Within PBEsol + Boltzmann transport with a constant mean free path, ZrCuSi<sub>2</sub> (space group P4/nmm, #129) (geometry optimized at the r²SCAN level) (remark: the same calculation in r2SCAN missed its lab check) is found to have an apparent carrier density from the size of the mean Hall coefficient at 295 K of 1.30 ×10²² cm⁻³ and a Hall mobility at 295 K per nm of mean free path of 3.08 cm²/(V s).

lanthanum hexaboride (LaB<sub>6</sub>) (space group Pm-3m, #221) (geometry optimized at the r²SCAN level) was studied in LAK + Boltzmann transport with a constant mean free path (remark: the same calculation in r2SCAN missed its lab check), where its apparent carrier density from the size of the mean Hall coefficient at 295 K equals 3.38 ×10²² cm⁻³ and its Hall mobility at 295 K per nm of mean free path equals 1.13 cm²/(V s).

CaGaN (space group P4/nmm, #129) (geometry optimized at the r²SCAN level) was studied in r²SCAN+SOC + Boltzmann transport with a constant mean free path (remark: the same calculation in r2SCAN missed its lab check; so anisotropic that a polycrystal's value can lie far from the mean), where its apparent carrier density from the size of the mean Hall coefficient at 295 K equals 1.00 ×10²² cm⁻³ and its Hall mobility at 295 K per nm of mean free path equals 2.46 cm²/(V s).

BaSb<sub>2</sub> (space group P2<sub>1</sub>/m, #11) (r2SCAN-optimized geometry with lattice parameters b < a < c) was studied in r²SCAN+SOC + Boltzmann transport with a constant mean free path (remark: the same calculation in r2SCAN missed its lab check; without dispersion, so weakly bound layers or chains may lie too far apart; its Fermi surface is small, so slight doping could change this greatly), where its apparent carrier density from the size of the mean Hall coefficient at 295 K equals 0.0298 ×10²² cm⁻³ and its Hall mobility at 295 K per nm of mean free path equals 7.00 cm²/(V s).

Within r²SCAN+SOC + Boltzmann transport with a constant mean free path, η-phase (Nb<sub>3</sub>Ni<sub>2</sub>Si) (geometry optimized at the r²SCAN level) (remark: the same calculation in r2SCAN missed its lab check; may not be converged) is found to have an apparent carrier density from the size of the mean Hall coefficient at 295 K of 0.965 ×10²² cm⁻³ and a Hall mobility at 295 K per nm of mean free path of 2.22 cm²/(V s).

Within r²SCAN+SOC + Boltzmann transport with a constant mean free path, Mg<sub>3</sub>Sn (space group P6<sub>3</sub>/mmc, #194) (geometry optimized at the r²SCAN level) (remark: the same calculation in r2SCAN missed its lab check) is found to have an apparent carrier density from the size of the mean Hall coefficient at 295 K of 3.48 ×10²² cm⁻³ and a Hall mobility at 295 K per nm of mean free path of 1.55 cm²/(V s).

anti-post-perovskite V<sub>3</sub>PN (at the r2SCAN equilibrium geometry, lattice constants ordered a < c < b) was studied in LAK + Boltzmann transport with a constant mean free path (remark: the same calculation in r2SCAN missed its lab check), where its apparent carrier density from the size of the mean Hall coefficient at 295 K equals 3.29 ×10²² cm⁻³ and its Hall mobility at 295 K per nm of mean free path equals 1.58 cm²/(V s).

Ba<sub>3</sub>Pt<sub>4</sub>Al<sub>4</sub> (space group Cmcm, #63) (r2SCAN-optimized geometry with lattice parameters b < a < c) was studied in HSE06 + Boltzmann transport with a constant mean free path (remark: the same calculation in r2SCAN missed its lab check), where its apparent carrier density from the size of the mean Hall coefficient at 295 K equals 1.70 ×10²² cm⁻³ and its Hall mobility at 295 K per nm of mean free path equals 1.27 cm²/(V s).

MAX-phase Ti<sub>2</sub>GeC (geometry optimized at the r²SCAN level) was studied in HSE06 + Boltzmann transport with a constant mean free path (remark: the same calculation in r2SCAN missed its lab check), where its apparent carrier density from the size of the mean Hall coefficient at 295 K equals 3.61 ×10²² cm⁻³ and its Hall mobility at 295 K per nm of mean free path equals 1.39 cm²/(V s).

Li<sub>4</sub>Ba<sub>3</sub>Sn<sub>8</sub> (space group C2/m, #12) (r2SCAN-relaxed structure, b < c < a) was studied in PBEsol + Boltzmann transport with a constant mean free path (remark: the same calculation in r2SCAN missed its lab check; so anisotropic that a polycrystal's value can lie far from the mean), where its apparent carrier density from the size of the mean Hall coefficient at 295 K equals 0.293 ×10²² cm⁻³ and its Hall mobility at 295 K per nm of mean free path equals 3.09 cm²/(V s).

Li<sub>2</sub>PtSb (space group F-43m, #216) (geometry optimized at the r²SCAN level) was studied in LAK + Boltzmann transport with a constant mean free path (remark: the same calculation in r2SCAN missed its lab check), where its apparent carrier density from the size of the mean Hall coefficient at 295 K equals 2.43 ×10²² cm⁻³ and its Hall mobility at 295 K per nm of mean free path equals 2.21 cm²/(V s).

Within r²SCAN+SOC + Boltzmann transport with a constant mean free path, SrAg<sub>2</sub>Si<sub>2</sub> (space group I4/mmm, #139) (geometry optimized at the r²SCAN level) (remark: the same calculation in r2SCAN missed its lab check) is found to have an apparent carrier density from the size of the mean Hall coefficient at 295 K of 14.2 ×10²² cm⁻³ and a Hall mobility at 295 K per nm of mean free path of 0.285 cm²/(V s).